single Nb atom on free-standing monolayer 1H-WSe2 with a V_WSe6 vacancy complex (one W and its six Se neighbours missing), at the top of the penetration barrier by r2SCAN+rVV10 (remark: the top is a crossing of two electronic states) -> distance from the sheet's mid-plane 0.00 Å, Bader charge of Nb 1.03 e, Hirshfeld moment of Nb 0.01 μB, net spin moment 1 μB, shortest Nb-Se distance 2.46 Å, shortest Nb-W distance 2.76 Å
one tantalum atom on an unsupported 1H-MoSe2 monolayer with two neighbouring columns of selenium removed, at the top of the penetration barrier by r2SCAN+rVV10 -> distance from the sheet's mid-plane 0.84 Å, Bader charge of Ta 1.05 e, Hirshfeld moment of Ta 0.04 μB, net spin moment 1 μB, shortest Ta-Mo distance 2.46 Å, shortest Ta-Se distance 2.61 Å
single Br atom on a pristine freestanding 1H-WS2 monolayer, permeation TS by r2SCAN+rVV10 (remark: bonds of the sheet break open; new bonds form within the sheet) -> distance from the sheet's mid-plane 0.03 Å, Bader charge of Br -0.38 e, magnetic moment in the PAW sphere of Br 0.02 μB, shortest distance from the guest Br to the sheet's W 2.31 Å, largest displacement of an atom of the sheet 1.38 Å, deformation energy of the sheet 9.56 eV
single Si atom on a pristine freestanding 1H-WS2 monolayer, permeation TS by r2SCAN+rVV10 (remark: bonds of the sheet break open) -> distance from the sheet's mid-plane 0.75 Å, Bader charge of Si 1.92 e, magnetic moment in the PAW sphere of Si 0.00 μB, shortest distance from the guest Si to the sheet's S 2.15 Å, shortest distance from the guest Si to the sheet's W 2.30 Å, largest displacement of an atom of the sheet 0.54 Å
one O atom on free-standing graphene with a six-atom hole (one ring) whose 6 rim atoms each carry one F, at the landing position by r2SCAN+rVV10 -> distance from the sheet's mid-plane 1.30 Å, Bader charge of O -0.86 e, magnetic moment in the PAW sphere of O 0.00 μB, shortest distance from the guest O to the sheet's C 1.40 Å, largest displacement of an atom of the sheet 0.56 Å, net spin moment 0.00 μB
one Pb atom on free-standing monolayer 1H-MoS2 with O in place of both S atoms of one column, at the transition state for passing through by r2SCAN+rVV10 -> distance from the sheet's mid-plane 0.00 Å, Bader charge of Pb 0.99 e, Hirshfeld moment of Pb 0.00 μB, net spin moment 0.0 μB, shortest Pb-O distance 2.10 Å, shortest Pb-Mo distance 2.46 Å
single scandium adatom on suspended monolayer HfSe2 (1T polytype) without defects, at the top of the penetration barrier by r2SCAN+rVV10 -> distance from the sheet's mid-plane 0.74 Å, Bader charge of Sc 1.52 e, shortest Sc-Se distance 2.53 Å, shortest Sc-Hf distance 2.84 Å, deformation energy of the sheet 4.11 eV
one S atom on free-standing graphene with a six-atom hole (one ring) whose 6 rim atoms each carry one H, at a site where it displaces an atom of the sheet by r2SCAN+rVV10 (remark: bonds of the sheet break open) -> distance from the sheet's mid-plane 1.40 Å, lateral distance from the defect's centre 1.47 Å, shortest distance from the guest S to the sheet's H 1.34 Å, shortest distance from the guest S to the sheet's C 1.78 Å
Sc adatom on a free-standing 1T-PtSe2 monolayer with a nearest-neighbour Se divacancy across the layer, one vacancy in the top and one in the bottom face, at the site of strongest binding by r2SCAN+rVV10 (remark: a lower state that displaces an atom of the sheet isn't counted) -> distance from the sheet's mid-plane 1.26 Å, Bader charge of Sc 1.70 e, Hirshfeld moment of Sc 0.06 μB, net spin moment 1 μB, shortest Sc-Pt distance 2.45 Å, shortest Sc-Se distance 2.65 Å
one Br atom on free-standing graphene with a divacancy, at the transition state for passing through by r2SCAN+rVV10 (remark: bonds of the sheet break open) -> distance from the sheet's mid-plane 1.03 Å, Bader charge of Br 0.39 e, magnetic moment in the PAW sphere of Br 0.05 μB, shortest distance from the guest Br to the sheet's C 1.90 Å, largest displacement of an atom of the sheet 0.78 Å, deformation energy of the sheet 2.88 eV
single niobium adatom on suspended monolayer HfSe2 (1T polytype) without defects, at the top of the penetration barrier by r2SCAN+rVV10 -> distance from the sheet's mid-plane 0.32 Å, Bader charge of Nb 1.17 e, shortest Nb-Se distance 2.45 Å, shortest Nb-Hf distance 2.76 Å, deformation energy of the sheet 5.59 eV
one antimony atom on free-standing monolayer 1H-MoTe2 with one molybdenum vacancy, at the top of the penetration barrier by r2SCAN+rVV10 -> distance from the sheet's mid-plane 1.82 Å, Bader charge of Sb 0.24 e, Hirshfeld moment of Sb 0.46 μB, net spin moment 1 μB, shortest Sb-Te distance 2.69 Å, deformation energy of the sheet 1.76 eV
one C atom on free-standing graphene with one N_4V_2 centre (a divacancy whose 4 rim atoms are N), permeation TS by r2SCAN+rVV10 (remark: changing places with one of the sheet's atoms may be far easier) -> distance from the sheet's mid-plane 0.01 Å, Bader charge of C 1.00 e, magnetic moment in the PAW sphere of C 0.00 μB, shortest distance from the guest C to the sheet's N 1.37 Å, largest displacement of an atom of the sheet 0.19 Å, deformation energy of the sheet 1.11 eV
one rhenium adatom on unsupported graphene with a 555–777 reconstructed divacancy, relaxed adsorption geometry by r2SCAN+rVV10 (remark: this method missed its lab check) -> distance from the sheet's mid-plane 1.07 Å
Cd adatom on a free-standing 1T-ZrS2 monolayer with a nearest-neighbour S divacancy across the layer, one vacancy in the top and one in the bottom face, relaxed adsorption geometry by r2SCAN+rVV10 (remark: this method missed its lab check) -> distance from the sheet's mid-plane 2.02 Å
single Ar atom with free-standing graphene containing one Stone-Wales defect, in the physisorbed state by r2SCAN+rVV10 -> distance from the sheet's mid-plane 3.10 Å, lateral distance from the defect's centre 1.82 Å, Bader charge of Ar 0.00 e, shortest distance from the guest Ar to the sheet's C 3.52 Å, largest displacement of an atom of the sheet 0.03 Å, net spin moment 0.00 μB